DFT results

Compound & Symmetry & System & Theory & Remark & Result \\
\hline
wurtzite AlN & P63mc & Ge on Al's site next to Mg on Al's site, charge -1, spin 1/2, about C1 symmetry & HSE06 hybrid DFT & this charge is never the stable one & total spin population on the Al atoms 0.18 electrons; total spin population on the Ge atoms 0.28 electrons; total spin population on the Mg atoms 0.00 electrons; total spin population on the N atoms 0.54 electrons \\
α-aluminium oxide & - & complex of a Ge-for-Al substitution and a C-for-Al substitution, charge state +1, total spin 1/2, approximate point group C3 & r2SCAN on HSE06 geometries & - & total spin population on the Al atoms 0.05 electrons; total spin population on the C atoms 0.69 electrons; total spin population on the Ge atoms 0.00 electrons; total spin population on the O atoms 0.27 electrons \\